First-principles data

Within derived from a search for surface states (r2SCAN+rVV10), DyAgTe2 in P-421m (remark: 4f levels left out) is found to have a fraction of the bulk semilocal band gap retained at the surface of 100 %. Ba1 Cu1 La1 Te3 in Pnma, no. 62 was studied in derived from a search for surface states (r2SCAN+rVV10) (remark: may differ on a face or cut of like energy), where its fraction of the bulk semilocal band gap retained at the surface equals 63 %. Cd1 In1 P1 S1 in R3m, no. 160 was studied in derived from a search for surface states (r2SCAN+rVV10) (remark: may differ on a face or cut of like energy), where its fraction of the bulk semilocal band gap retained at the surface equals 95 %. Within derived from a search for surface states (r2SCAN), chernovite (yttrium arsenate) is found to have a fraction of the bulk semilocal band gap retained at the surface of 91 %.